Calculated properties

CsPbTlCl6 (P312), +2% biaxial strain in the (11-20) plane, other dimensions held / DFT (r2SCAN) / mean electronic relative permittivity 2.776 / long-wavelength refractive index (mean over directions) 1.666
K$_{2}$CaBr$_{4}$ (C2/m) / DFT-PBEsol / mean electronic relative permittivity 2.961 / long-wavelength refractive index (mean over directions) 1.721
BeCu2SiS4 (I-42m) / DFT-PBEsol / mean electronic relative permittivity 7.510 / long-wavelength refractive index (mean over directions) 2.740
Tl3VSe4 (I-43m) / DFT-PBEsol / mean electronic relative permittivity 10.08 / long-wavelength refractive index (mean over directions) 3.175 / birefringence (extraordinary less ordinary index) 0.000
IrPTe (Pmn2$_{1}$) / DFT-PBEsol (remark: doubtful) / mean electronic relative permittivity 18.54 / mean lattice thermal conductivity at 300 K 43.60 W/(m K) / mean lattice thermal conductivity at 300 K with a single isotope of each element 46.66 W/(m K) / long-wavelength refractive index (mean over directions) 4.306
NiAs-type MgS (P6$_{3}$/mmc) / r²SCAN+D4 / mean electronic relative permittivity 4.937 / long-wavelength refractive index (mean over directions) 2.222 / birefringence (extraordinary less ordinary index) 0.004; vs expt.: MgS (Fm-3m): refractive index 2.271 (at 589 nm, 298 K); MgS (rock salt, Fm-3m): electronic permittivity 5.1
MgZn$_{3}$S$_{2}$Se$_{2}$ (Pm) / DFT-PBEsol / mean electronic relative permittivity 6.133 / long-wavelength refractive index (mean over directions) 2.476
BeZn$_{2}$CdSe$_{4}$ (P$\bar{4}$2m) / DFT (LDA) (remark: doubtful) / mean electronic relative permittivity 7.293 / long-wavelength refractive index (mean over directions) 2.701
MgCaZn3O5 (Imm2) / r²SCAN+D3(BJ) / mean electronic relative permittivity 3.723 / long-wavelength refractive index (mean over directions) 1.929
CsZnI3 (Cmc21), at 3 GPa / r²SCAN+D3(BJ)-ATM / mean electronic relative permittivity 4.056 / long-wavelength refractive index (mean over directions) 2.014
Mg4GeSe3S2 (Cm) / EV93 / mean electronic relative permittivity 10.57 / long-wavelength refractive index (mean over directions) 3.251
KLiMgTe$_{2}$ (Cm) / DFT-PBEsol / mean electronic relative permittivity 4.942 / long-wavelength refractive index (mean over directions) 2.223